Q: What does r²SCAN give for the thallium silver beryllium telluride TlAgBe$_{2}$Te$_{4}$ in I-4?
A: The formation energy per atom is -0.3 eV/atom.